Calculated properties

1. Cl/Si(100)-(2×1) (1 Cl per dimer atom) vs a-SiO2 (OH density 4.1 nm⁻²), initial uptake of PH3 with no inhibitor, precursor partial pressure 10 Pa: transition-state theory on r2SCAN+rVV10 (no better than guessing on published processes) (remark: this method missed its lab check on sticking probabilities; first steps on ideal surfaces, not a film's selectivity; one patch of a glass that a learned potential made; the limits are for a further step that takes 1 s or no time; the slab has a lower form; this approach missed its lab check on selectivity) lower limit of log10 of the uptake rate on Cl-terminated Si over that on SiO2 (400 °C) 8.1, lower limit of log10 of the uptake rate on Cl-terminated Si over that on SiO2 (500 °C) 7.0, lower limit of log10 of the uptake rate on Cl-terminated Si over that on SiO2 (600 °C) 6.2, upper limit of log10 of the uptake rate on Cl-terminated Si over that on SiO2 (400 °C) 12.0, upper limit of log10 of the uptake rate on Cl-terminated Si over that on SiO2 (500 °C) 11.2, upper limit of log10 of the uptake rate on Cl-terminated Si over that on SiO2 (600 °C) 10.0